DFT results

Pca2₁ HfO₂ with 12.5% Ce on the cation sites, fully relaxed, single Hf₂₈Ce₄O₆₄ SQS by r²SCAN (remark: not checked against measurements) => polycrystalline bulk modulus in the Hill approximation 213 GPa, shear modulus G (VRH) 106 GPa
the second transition state in the aqueous cleavage of the Si-O bond of Si(OH)3-OAl(OH)2(H2O) (a cluster model of a silicate of Al) by HF2⁻, 3 further explicit waters, etchant at 1 mol/L, associative path; at this point: 3 H transfers by B3LYP-D4/C-PCM => d(Si–O) for the bond to the leaving group 1.730 Å, imaginary frequency magnitude 435 cm^-1
gaseous AlH2(PH3)⁻, singlet, anion of: dihydrido(phosphine)aluminium by ωB97X-D3(BJ) => Hirshfeld charge of the aluminum atom -0.44 e, Hirshfeld charge on each terminal H atom bonded to the central Al -0.26 e, Hirshfeld charge on PH3 -0.06 e
isolated system of one neutral beryllium atom and one neutral aluminum atom, lowest electronic state found, positive when Al carries the partial positive charge by scalar-relativistic r2SCAN => dipole moment with the atoms 0.6 Å apart 0.24 D, dipole moment with the atoms 0.7 Å apart 0.28 D, dipole moment with the atoms 0.8 Å apart 0.32 D, dipole moment with the atoms 0.9 Å apart 0.41 D, dipole moment with the atoms 1 Å apart 0.51 D, dipole moment with the atoms 1.1 Å apart 0.57 D
a-InGaZnO₄ (low density, 5.24 g/cc), Zn atom (bonded to 4 O; 2.54 Å from the defect) at interstitial H (charge -1; as a hydroxyl; nearest metals Zn at 2.5 Å, In at 2.7 Å, Zn at 2.7 Å, Ga at 3.0 Å and Zn at 3.2 Å) by r²SCAN (remark: such values missed their lab check; a learned potential made the glass; metals trap two of the electrons, and in HSE06 such forms are almost never as stable as charge +1; includes a lasting rearrangement of the glass) => ⁶⁷Zn quadrupole coupling C_Q (eQV_zz/h) -26.0 MHz, quadrupole asymmetry parameter η 0.40
isolated system of one neutral palladium atom and one neutral tellurium atom, head-on impact, CM-frame energies, lowest electronic state obtained by scalar-relativistic Hartree-Fock (remark: not checked against measurements) => internuclear separation at closest approach for E = 1000 eV 0.721 Å, internuclear separation at closest approach for E = 3000 eV 0.520 Å
amorphous InGaO_x (In/Ga = 2/1), O atom (bonded to 2 In and 2 Ga; to 1 In and 2 Ga without the defect; 3.48 Å from the defect) at interstitial H (charge -1; as a hydroxyl; nearest metals Ga at 2.3 Å, In at 2.6 Å, Ga at 2.7 Å, In at 3.0 Å and Ga at 3.5 Å) by LAK on r2SCAN geometries (remark: such values missed their lab check; a learned potential made the glass; it may ionize in a larger cell; metals trap two of the electrons, and in HSE06 such forms are almost never as stable as charge +1; includes a lasting rearrangement of the glass; the sign means little, as η is near 1) => oxygen-17 quadrupolar coupling C_Q 2.80 MHz
the gas-phase protolysis Ir(acac)(CO)2 + CH3OH → Ir(CH3O)(CO)2 + Hacac, Hacac: acetylacetone (enol), acac: acetylacetonate by transition-state theory with Eckart tunneling on PBE0-D3(BJ)//ωB97X-D3(BJ) (remark: the same calculation in ωB97M-V missed its lab check on rates; in ωB97M-V at 300 °C it's limited by the products' separation, so only an upper bound) => log₁₀ of the rate coefficient in cm³ molecule⁻¹ s⁻¹ at 100 °C in the high-pressure limit -26.6, log₁₀ of the rate coefficient in cm³ molecule⁻¹ s⁻¹ at 200 °C in the high-pressure limit -22.6, log₁₀ of the rate coefficient in cm³ molecule⁻¹ s⁻¹ at 300 °C in the high-pressure limit -20.5, log₁₀ of the rate coefficient in cm³ molecule⁻¹ s⁻¹ at 400 °C in the high-pressure limit -19.4
amorphous InZnO_x (In/Zn = 1/2), O atom (bonded to 2 In and 2 Zn; 2.63 Å from the defect) at an O vacancy (charge 0; the missing O was bonded to 4 In; nearest metals In at 1.7 Å, In at 1.8 Å, In at 2.5 Å, Zn at 2.9 Å and In at 2.9 Å) by LAK on r2SCAN geometries (remark: such values missed their lab check; a learned potential made the glass; includes a lasting rearrangement of the glass) => oxygen-17 quadrupolar coupling C_Q 1.28 MHz
the gas-phase reaction H2O + Si(OH)3(Si(OH)3) → SiH(OH)3 + Si(OH)4, second reactant: a molecular model of an oxygen vacancy, which is an Si-Si bond; surface modeled: silica by transition-state theory with Eckart tunneling on PBE0-D3(BJ)//ωB97X-D3(BJ) (remark: not checked against measurements) => log₁₀ of the rate coefficient in cm³ molecule⁻¹ s⁻¹ at 100 °C in the high-pressure limit -31.4, log₁₀ of the rate coefficient in cm³ molecule⁻¹ s⁻¹ at 200 °C in the high-pressure limit -27.8, log₁₀ of the rate coefficient in cm³ molecule⁻¹ s⁻¹ at 300 °C in the high-pressure limit -25.4, log₁₀ of the rate coefficient in cm³ molecule⁻¹ s⁻¹ at 400 °C in the high-pressure limit -23.7
gas-phase reaction Cu(allyl) → Cu + allyl by PBE0-D3(BJ) => shortest Cu-C bond length to the leaving ligand in the reactant 1.901 Å, longest Cu-C bond length to the leaving ligand in the reactant 3.721 Å, total Wiberg-Mayer bond order to the dissociating ligand 0.97, relaxed force constant of the dissociating bond 189 N/m, net Bader charge on the leaving group in the reactant -0.24 e, unrelaxed electronic dissociation energy 219 kJ mol⁻¹
β-Ga₂O₃ (space group C2/m), antimony substituting for gallium (Sb_Ga), octahedral Ga site, neutral charge state, defect concentration 1 × 10²⁰ cm⁻³, directionally averaged by r2SCAN + T-matrix and Boltzmann transport (remark: this method missed its lab check; probably a little high, from the phonon mesh) => suppression of the phonon thermal conductivity at 300 K 28 %, added lattice thermal resistivity Δ(1/κ_L) at 300 K 21 m K/kW
thermally activated atomic layer deposition of Rh on rhodium (111) from (η⁵-C5H5)Rh(1,5-COD), O₂ and NH₃ dosed in that order, doses: 10 Pa for 2 s then 100 Pa for 10 s then 100 Pa for 10 s, with 5 s purges, cod: 1,5-cyclooctadiene by a mean-field microkinetic model on r2SCAN+rVV10//rev-vdW-DF2 (worse than guessing on published processes) (remark: this model missed its lab check; the model has no sink for the precursor's carbon, so any that stays limits growth; the slab's lower magnetic state isn't used; no growth of Rh, with solid C favoured; that may be false, as this functional puts deposition too far uphill) => net Rh growth per cycle at 100 °C 0.00 atoms/nm²
splitting of Al(CH₃)I₂* into co-products AlI₂* and CH₃* on the (111) face of molybdenum by r2SCAN+rVV10//rev-vdW-DF2 (remark: this method puts whole depositions too far uphill) => reaction energy E_rxn, non-interacting separate adsorbates 0.03 eV
amorphous InGaO_x (In/Ga = 1/2), O atom (bonded to 1 In and 2 Ga at 1.83 to 2.28 Å), sample 2, generated by quenching, no defect introduced by r2SCAN with semicore states (remark: such values missed their lab check; a learned potential made the glass) => oxygen-17 quadrupolar coupling C_Q -5.30 MHz
a free-standing (110) film of 5 cation layers cut from polar orthorhombic (Pca21) Hf0.5Zr0.5O2, polar axis c, Hf and Zr in alternate planes, bare by one-shot HSE06 on r2SCAN+rVV10 orbitals and geometries (remark: this method missed its lab check; the k-mesh can miss a band edge) => ionization energy from the bulk VBM at the surface with the higher vacuum level 7.18 eV, ionization energy from the bulk VBM at the surface with the lower vacuum level 6.91 eV